DFT results

HSE06+BSE predicts that CaPb2F6 (calcium lead fluoride) [Immm, #71] (lattice parameters set to SrPb2F6 values) has a binding energy of the lowest direct exciton of 0.938 eV, an energy of the lowest bright exciton of 5.139 eV and a refractive index at 589 nm with excitons of 1.873. HSE06+BSE predicts that MgCN2 [R-3m, #166] (-3% [11-20] uniaxial strain) has a binding energy of the lowest direct exciton of 1.614 eV and a refractive index at 589 nm with excitons of 1.930. G0W0+BSE gives CdSnF6 [P312] a binding energy of the lowest direct exciton of 1.315 eV and a refractive index at 589 nm with excitons of 1.528. HSE06+BSE gives K3WO3F3 [R3] a binding energy of the lowest direct exciton of 3.423 eV, an energy of the lowest bright exciton of 4.243 eV and a refractive index at 589 nm with excitons of 1.666. In experiments on H4NF (solid, P63mc) at ambient pressure, the refractive index is 1.315 (at 589 nm). HSE06+BSE predicts that wurtzite H4NF (P = 6 GPa) has a binding energy of the lowest direct exciton of 1.621 eV, an energy of the lowest bright exciton of 6.925 eV and a refractive index at 589 nm with excitons of 1.441. In the lab, unstrained LiNbO3 (R3c) shows a refractive index of 2.23. HSE06+BSE predicts that ferroelectric LiNbO3 [R3c] (+2.4% shear strain between [0001] and [1-100]) has a binding energy of the lowest direct exciton of 0.610 eV, an energy of the lowest bright exciton of 4.599 eV and a refractive index at 589 nm with excitons of 2.361. G0W0+BSE predicts that Li7TaO6 (lithium tantalum oxide) [R3, #146] has a binding energy of the lowest direct exciton of 1.912 eV, an energy of the lowest bright exciton of 5.297 eV and a refractive index at 589 nm with excitons of 1.900. HSE06+BSE gives HfW2O8 (hafnium tungsten oxide) [P-3m1, #164] a binding energy of the lowest direct exciton of 1.637 eV, an energy of the lowest bright exciton of 3.789 eV and a refractive index at 589 nm with excitons of 1.947.